DFT results

amorphous SiO2 with 4.1 OH per nm², reaction O-H* + SiH4 → O-SiH3* + H2, 1.45 nm² cell, gas at 10 Pa / transition-state theory on rev-vdW-DF2//r²SCAN+rVV10 (remark: this method missed its lab check on sticking probabilities; one patch of a glass that a learned potential made; the slab has a lower form) / Arrhenius activation energy of the surface reaction starting from the adsorbed state at 250 °C: 1.31 eV / common logarithm of the forward reaction rate coefficient (per second, from the adsorbed state) at 250 °C: -1.9 / log10 of the rate constant of the reverse reaction in s⁻¹ at 250 °C: -10.8 / log10 of the probability of reaction per gas-surface collision at 250 °C: -14.1
non-crystalline HfO₂ with 6.7 surface OH groups per square nanometer, reaction Hf(NMe2)4 → HfC8H24N4(H)* (in which the surface's O-H bond parts, with what it took from the surface in brackets; Hf(NMe2)4 = tetrakis(dimethylamido)hafnium) at a full inhibitor layer of butylamine (bound by BuNH2 + OH* → C4H10N* + H2O; 4.2 per nm²), 1.19 nm² supercell / r²SCAN+rVV10 (remark: an unconfirmed saddle; one patch of a glass that a learned potential made) / atoms-in-molecules (AIM) charge of the reacting O atom at the transition state: -1.34 e / atoms-in-molecules (AIM) charge of the reacting H atom at the transition state: 0.55 e / atoms-in-molecules (AIM) charge of the reacting N atom at the transition state: -1.24 e